1. 4H-SiC, Niᵢ defect, 4H polytype, charge +1, spin 1/2, about Cs symmetry, nucleus: Si with 4 C at 1.85 to 2.06 Å and 1 Ni at 2.22 Å, 2.22 Å from the atom with the most spin, mean of 2 alike: DFT-HSE06 (remark: the isotropic part lacks core polarization) A_iso(²⁹Si) 15.2 MHz, A_dip(²⁹Si) (A∥ = A_iso + 2A_dip) -1.49 MHz
2. Si-I, Se_Si defect, charge +1, spin 1/2, about Td symmetry, nucleus: Si with 4 Si at 2.36 Å, 4.5 Å from the atom with the most spin, mean of 6 alike: PBEsol on HSE06 geometries (remark: the isotropic part lacks core polarization) A_iso(²⁹Si) -6.70 MHz, A_dip(²⁹Si) (A∥ = A_iso + 2A_dip) 0.06 MHz
3. β-Si₃N₄, Oᵢ-Hᵢ complex, charge 0, spin 1/2, about C1 symmetry, nucleus: Si with 4 N at 1.73 to 1.74 Å, 2.96 Å from the atom with the most spin: r2SCAN on HSE06 geometries (remark: this charge is never the stable one; the isotropic part lacks core polarization) A_iso(²⁹Si) -2.15 MHz, A_dip(²⁹Si) (A∥ = A_iso + 2A_dip) -0.47 MHz
4. sinoite (Si₂N₂O), C_N-C_N complex, charge +1, spin 1/2, about C1 symmetry, nucleus: Si with 1 O at 1.61 Å, 2 N at 1.72 Å and 1 C at 1.87 Å, 1.87 Å from the atom with the most spin: DFT-HSE06 (remark: this charge is never the stable one; the isotropic part lacks core polarization) A_iso(²⁹Si) 28.3 MHz, A_dip(²⁹Si) (A∥ = A_iso + 2A_dip) 1.50 MHz
5. low quartz (SiO₂), Mg_Si-B_Si complex, charge -2, spin 1/2, about C1 symmetry, nucleus: Si with 4 O at 1.59 to 1.62 Å, 3.48 Å from the atom with the most spin: DD-PBE0 on HSE06 geometries (remark: the isotropic part lacks core polarization) A_iso(²⁹Si) 0.95 MHz, A_dip(²⁹Si) (A∥ = A_iso + 2A_dip) -0.41 MHz